Q: What does DFT-r2SCAN give for the hexagonal Ir2Sn2Sb(10-10) surface (space group P6_3/mmc)?
A: The vacuum work function is 4.69 eV.

Task: estimate the DFT-r2SCAN result for the hexagonal Lu2RuAl3(10-10) surface (space group P6_3/mmc).
Answer: vacuum work function 3.41 eV

Task: estimate the DFT-r2SCAN result for the orthorhombic Fe2GaB2(101) surface (space group Cmmm).
Answer: vacuum work function 4.59 eV

Task: estimate the DFT-r2SCAN result for the (10-10) surface of Hf2In (space group P63/mmc).
Answer: vacuum work function 4.03 eV

Q: What does DFT-r2SCAN give for the cubic TaW2Mo(211) surface (space group Fm-3m)?
A: The vacuum work function is 4.11 eV.

Q: What does DFT-r2SCAN give for the tetragonal NaZr2Nb2Ge2O(001) surface (space group P4/nmm)?
A: The vacuum work function is 1.59 eV.

Task: estimate the DFT-r2SCAN result for the tetragonal Zr2TaCN2(001) surface (space group I4/mmm).
Answer: vacuum work function 2.14 eV

Q: What does DFT-PBEsol give for the tetragonal Mg3Pd13Si2(115) surface (space group P4/mmm)?
A: The vacuum work function is 4.81 eV.

Q: What does DFT-r2SCAN give for the orthorhombic Y3Pd(031) surface (space group Pnma)?
A: The vacuum work function is 3.34 eV.

Task: estimate the DFT-PBEsol result for the trigonal K2La5In2Te6(10-15) surface (space group P-3m1).
Answer: vacuum work function 3.34 eV

Task: estimate the r2SCAN+rVV10 result for the (001) face of monoclinic ZrTe3 (zirconium tritelluride) (space group P2_1/m).
Answer: vacuum work function 5.01 eV

Q: What does DFT-r2SCAN give for the tetragonal Ni4Be2Zn2Si(110) surface (space group I4mm)?
A: The vacuum work function is 4.88 eV.

Q: What does DFT-r2SCAN give for the monoclinic CuAgAl(001) surface (space group P2/m)?
A: The vacuum work function is 4.54 eV.

Task: estimate the DFT-r2SCAN result for the rhombohedral Sr2Pd6Si(0001) surface (space group R-3m).
Answer: vacuum work function 4.34 eV

Task: estimate the DFT-r2SCAN result for the rhombohedral Sc2ZrRe5(10-14) surface (space group R-3m).
Answer: vacuum work function 3.57 eV

Q: What does r2SCAN+rVV10 give for the C14 PrOs2(10-12) surface?
A: The vacuum work function is 3.19 eV.

Q: What does DFT-r2SCAN give for the tetragonal TbMnSi(001) surface (space group P4/nmm)?
A: The vacuum work function is 2.66 eV.

Task: estimate the DFT-r2SCAN result for the cubic ScNi4In(100) surface (space group F-43m) (spin polarization neglected).
Answer: vacuum work function 3.60 eV

Q: What does DFT-r2SCAN give for the monoclinic TiB4(001) surface (space group C2/m)?
A: The vacuum work function is 6.00 eV.

Q: What does DFT-r2SCAN give for the hexagonal Tb2Ir3Si(10-12) surface (space group P6_3/mmc)?
A: The vacuum work function is 3.08 eV.

Q: What does DFT-r2SCAN give for the cubic TmRu(310) surface (space group Pm-3m)?
A: The vacuum work function is 3.44 eV.

Task: estimate the DFT-r2SCAN result for the tetragonal Hf2ReIr(201) surface (space group P4/mmm).
Answer: vacuum work function 3.83 eV

Q: What does DFT-r2SCAN give for the trigonal Zr30BeIn4CBi18(10-12) surface (space group P-31m)?
A: The vacuum work function is 3.88 eV.

Q: What does DFT-PBEsol give for the (3-1-21) surface of Ba9Pd6O2 (space group R-3)?
A: The vacuum work function is 2.40 eV.